DFT results

* amorphous Ga-Zn oxide (Ga:Zn = 5:1), Ga atom (bonded to 4 O and 1 H; to 5 O without the defect; 2.02 Å from the defect) at an O vacancy holding one H (charge +1; as H on metal; the missing O was bonded to 3 Ga; nearest metals Ga at 1.9 Å, Ga at 2.0 Å, Ga at 2.1 Å, Ga at 3.0 Å and Ga at 3.5 Å): DFT (r2SCAN) (remark: such values missed their lab check; a learned potential made the glass) ⁷¹Ga quadrupole coupling constant (C_Q) -21.0 MHz, η (EFG) 0.83